At the HSE06-D3(BJ) on r2SCAN+rVV10 geometries level, free-standing monolayer h-BN with a 21.8° tilt boundary of pentagons and heptagons, with B-B bonds (sheet supercell with 96 atoms) shows a calculated gap between the filled and empty levels at Γ of 4.17 eV.
According to PBEsol ΔSCF on r2SCAN+rVV10 geometries, a C atom (in C4H10Ga; bonded to 3 H and C; one of 2 alike) of reacted GaEt3 (split into C4H10Ga (on Al) and C2H5 (on Al)) on clean Al(111) (coverage = 0.91/nm2) (remark: not checked against measurements; other products may be lower) has a C 1s CLS (reference: C bonded to 3 H and C in gas-phase Et3Ga, work function φ of the adsorbate-free surface added) of -1.51 eV.
According to DD-PBE0 on HSE06 geometries, B on Si's site next to Zr on Si's site in alpha-quartz SiO2 [P3221] (charge 0, spin 1/2, about C1 symmetry, nucleus: Si with 4 O at 1.60 to 1.62 Å, 3.32 Å from the atom with the most spin) has a Voronoi atomic spin population ρ of 0.000 electrons.
At the r2SCAN + one-dimensional multiphonon theory with HSE06 coupling level, B on Ga's site next to Fe on Ga's site in wurtzite GaN [P63mc] (net spin 5 μB at charge 0 and 4 μB at charge -1) (remark: other routes probably dominate; such values missed their lab check badly, and real capture can be far faster) shows a σ_n (direct multiphonon, 300 K, q = 0) of 8.1e-20 cm².
According to r²SCAN, an O atom (bonded to 1 Ga and 3 Zn at 1.91 to 2.02 Å) in amorphous Ga-Zn oxide (Ga:Zn = 1:2) (defect-free, quenched sample 4) (remark: such values missed their lab check; a learned potential made the glass; the sign means little, as η is near 1) has a ¹⁷O C_Q of -1.54 MHz and an EFG asymmetry parameter η of 0.99.
At the B3LYP-D4/C-PCM with no outer waters level, [Ca(SO4)(H2O)7](aq) (square antiprismatic, singlet, ligand bound by 1 sulfuryl O; ligand, in any protonation state: sulfate) shows a highest harmonic frequency of 3849 cm^-1.
According to r²SCAN, an O atom (bonded to 4 In at 2.08 to 2.22 Å) in amorphous In-Ga-Zn oxide (In:Ga:Zn = 10:1:1) (defect-free, quenched sample 5) (remark: such values missed their lab check; a learned potential made the glass) has a ¹⁷O C_Q of -1.75 MHz and an EFG asymmetry parameter η of 0.74.
At the harmonic transition-state theory on optB88-vdW//rev-vdW-DF2 level, the reaction SiCl3F* → SiCl3* + F* on Si/Ti-terminated Ti5Si3(0001) (remark: the same calculation in rev-vdW-DF2 missed its lab check on barriers; the program warned about an electronic state; the barrier may be too low, as DFT didn't follow the whole path) shows a log10 of the forward rate constant in s⁻¹ at 200 °C of 8.9, a log10 of the forward rate constant in s⁻¹ at 300 °C of 9.5, a log10 of the forward rate constant in s⁻¹ at 400 °C of 9.9, a log10 of the reverse reaction rate per site in s⁻¹ at unit coverages and 300 °C of -4.6 and a log10 of the reactive sticking probability at 300 °C of 0.0.
At the HSE level, one Cl atom replacing one O atom in amorphous Ga-Zn oxide (Ga:Zn atomic ratio 1:5) (at an O site with original bond lengths of 1.80 and 1.82 Å (Ga–O) and 1.96 Å (Zn–O)) (remark: a learned potential made the glass; not checked against measurements; one site in one model; includes a lasting rearrangement of the glass) shows a reaction energy for filling the oxygen vacancy with ½Cl2 (charge state 0 → +1, Fermi level at the CBM, negative if favorable) of -1.80 eV and a reaction energy for filling the oxygen vacancy with ½Cl2 (charge state +2 → +1, Fermi level at the CBM, negative if favorable) of -3.44 eV.
According to HISS, the (Cl_i + C_Si) complex in Si (μ_tot(q = 0) = 1 μB, μ_tot(q = -1) = 0 μB, q = 0 in a metastable atomic configuration) (remark: it has rearranged away from the named sites) has a mass-weighted displacement ΔQ between charge states 0 and -1 of 2.91 amu^½ Å and a maximum atomic displacement between charge states 0 and -1 of 0.43 Å.
According to HSE06 on r2SCAN geometries, a Ga atom (bonded to 5 O; 2.43 Å from the defect) at interstitial H (charge +1; as a hydroxyl; nearest metals Ga at 2.4 Å, Ga at 2.4 Å, Ga at 2.4 Å, Ga at 2.5 Å and Ga at 2.9 Å) in amorphous GaZnO_x (Ga/Zn = 5/1) (remark: such values missed their lab check; a learned potential made the glass) has a gallium-71 quadrupolar coupling C_Q of 17.3 MHz.
At the harmonic transition-state theory on RPBE//rev-vdW-DF2 level, the elementary step Mo((CH3)3CN)2(NH2)* → Mo((CH3)3CN)2* + NH2* on the Mo/N-terminated β-Mo2N(001) surface (remark: the program warned about an electronic state) shows a log10 of the forward rate constant in s⁻¹ at 200 °C of 9.2, a log10 of the forward rate constant in s⁻¹ at 300 °C of 10.0, a log10 of the forward rate constant in s⁻¹ at 400 °C of 10.6 and a log10 of the reverse reaction rate per site in s⁻¹ at unit coverages and 300 °C of 7.1.
According to PBEsol on rescaled r2SCAN geometries, iodine trapped by the nickel vacancy in AlNi [Pm-3m, cubic] (remark: not checked against measurements; the lowest interstitial has a host atom off its site, which may take a high barrier to reach; the small cell strains the interstitial, raising its energy) has a base-10 logarithm of the number of vacancies per host atom needed to bind half of the iodine atoms at 100 °C of -53.4, a base-10 logarithm of the number of vacancies per host atom needed to bind half of the iodine atoms at 400 °C of -28.8 and a base-10 logarithm of the number of vacancies per host atom needed to bind half of the iodine atoms at 800 °C of -17.4.
According to HSE06 on r2SCAN geometries, a Ga atom (bonded to 4 O; 2.51 Å from the defect) at interstitial H (charge -1; as H on metal; nearest metals Ga at 1.7 Å, Zn at 1.7 Å, Ga at 2.5 Å, In at 3.5 Å and In at 3.6 Å) in a-InGaZnO (In:Ga:Zn = 2:3:1) (remark: such values missed their lab check; a learned potential made the glass; usually not the lowest form at this charge; includes a lasting rearrangement of the glass) has a gallium-71 quadrupolar coupling C_Q of -23.6 MHz.
At the harmonic transition-state theory on RPBE//rev-vdW-DF2 level, the dissociation of adsorbed Al(CH3)2Cl into adsorbed Al(CH3)Cl and CH3 on the Al-terminated RuAl(100) surface precovered with 14.9 aluminum atoms per nm² (A = 1.07 nm²) (remark: the barrier may be too high, as the path starts above the reactants' lowest state; the layer is metastable; no saddle was found on the path; may be too fast, as any rise to the separated fragments isn't counted) shows a log10 of the forward rate constant in s⁻¹ at 200 °C of 8.4, a log10 of the forward rate constant in s⁻¹ at 300 °C of 9.3, a log10 of the forward rate constant in s⁻¹ at 400 °C of 9.9 and a log10 of the reactive sticking probability at 300 °C of -3.6.
According to rev-vdW-DF2, HfHNCl* → HfHCl* + N* on the Hf/N-terminated HfN(100) surface (remark: this method puts whole depositions too far uphill) has a reaction energy for separately adsorbed reactants and products of 2.58 eV.